When the 193Ir Mössbauer spectrum of CaIr4Ga6 (I-42m) is calculated with DFT-r2SCAN, the Ir Mössbauer isomer shift with respect to iridium metal is 0.16 mm/s. When the 193Ir Mössbauer effect in Ba1 Ga1 Ir1 (#194) is calculated with DFT-r2SCAN, the Ir Mössbauer isomer shift with respect to iridium metal is 1.18 mm/s. When the 193Ir Mössbauer effect in Co3 Ir1 (#62) is calculated with DFT-r2SCAN, the Ir Mössbauer isomer shift with respect to iridium metal is 0.97 mm/s. When the 193Ir Mössbauer effect in B1 Hf1 Ir1 Rh2 (#123) is calculated with DFT-r2SCAN, the Ir Mössbauer isomer shift with respect to iridium metal is -0.17 mm/s. When the 193Ir Mössbauer effect in Ir2 Mg1 Zn6 (#166) is calculated with DFT-r2SCAN, the Ir Mössbauer isomer shift with respect to iridium metal is -1.08 mm/s. When the 193Ir Mössbauer effect in Ga4 Ir1 Ni3 Y2 (#115) is calculated with DFT-r2SCAN, the Ir Mössbauer isomer shift with respect to iridium metal is 0.29 mm/s. When the 193Ir Mössbauer effect in Ca1 Ir1 Si2 Zn1 (#119) is calculated with DFT-r2SCAN, the Ir Mössbauer isomer shift with respect to iridium metal is 0.16 mm/s. We ran DFT-r2SCAN on the 193Ir Mössbauer effect in Al1 Co1 Ga1 Ir1 (#99) and found that its Ir Mössbauer isomer shift with respect to iridium metal is -0.65 mm/s. We ran DFT-r2SCAN on the 193Ir Mössbauer effect in Cu1 Ir1 Si2 Sr1 (#119) and found that its Ir Mössbauer isomer shift with respect to iridium metal is 0.53 mm/s. When the 193Ir Mössbauer spectrum of RhIrPd2 (R3m) is calculated with DFT-r2SCAN, the Ir Mössbauer isomer shift with respect to iridium metal is 0.28 mm/s. We ran DFT-r2SCAN on the 193Ir Mössbauer effect in Ga2 Ir2 La3 (#57) and found that its Ir Mössbauer isomer shift with respect to iridium metal is 1.25 mm/s. We ran DFT-r2SCAN on the 193Ir Mössbauer effect in Cr1 Ir1 O6 Y1 (#163) and found that its Ir Mössbauer isomer shift with respect to iridium metal is 0.48 mm/s. When the 193Ir Mössbauer spectrum of La3Ir2Cu3 (Cmcm) is calculated with DFT-r2SCAN, the Ir Mössbauer isomer shift with respect to iridium metal is 2.03 mm/s. We ran DFT-r2SCAN on the 193Ir Mössbauer spectrum of Rh3IrB3 (R-3) and found that its Ir Mössbauer isomer shift with respect to iridium metal is -0.46 mm/s. When the 193Ir Mössbauer spectrum of NiIrB (F-43m) is calculated with DFT-r2SCAN, the Ir Mössbauer isomer shift with respect to iridium metal is 0.51 mm/s and the quadrupole splitting ΔEQ of Ir is 0.00 mm/s. We ran DFT-r2SCAN on the 193Ir Mössbauer effect in Ir2 Ni1 Ru1 (#47) and found that its Ir Mössbauer isomer shift with respect to iridium metal is 0.77 mm/s. When the 193Ir Mössbauer spectrum of MgIr4Sn6 (I-42m) is calculated with DFT-r2SCAN, the Ir Mössbauer isomer shift with respect to iridium metal is -0.73 mm/s. When the 193Ir Mössbauer effect in Au1 Hf2 Ir1 (#123) is calculated with DFT-r2SCAN, the Ir Mössbauer isomer shift with respect to iridium metal is 1.52 mm/s. When the 193Ir Mössbauer effect in Ir1 Sn2 Zr6 (#189) is calculated with DFT-r2SCAN, the Ir Mössbauer isomer shift with respect to iridium metal is 2.72 mm/s. When the 193Ir Mössbauer effect in Ir2 Mg1 Si2 (#139) is calculated with DFT-r2SCAN, the Ir Mössbauer isomer shift with respect to iridium metal is 1.03 mm/s. We ran DFT-r2SCAN on the 193Ir Mössbauer spectrum of Ti2IrN (R-3m) and found that its Ir Mössbauer isomer shift with respect to iridium metal is 0.52 mm/s. When the 193Ir Mössbauer effect in Ca2 Ir1 La1 (#62) is calculated with DFT-r2SCAN, the Ir Mössbauer isomer shift with respect to iridium metal is 2.48 mm/s. When the 193Ir Mössbauer effect in Ir1 Pt4 (#166) is calculated with DFT-r2SCAN, the Ir Mössbauer isomer shift with respect to iridium metal is -0.33 mm/s. When the 193Ir Mössbauer spectrum of Ni5Ir (Cmmm) is calculated with DFT-r2SCAN, the Ir Mössbauer isomer shift with respect to iridium metal is 0.77 mm/s.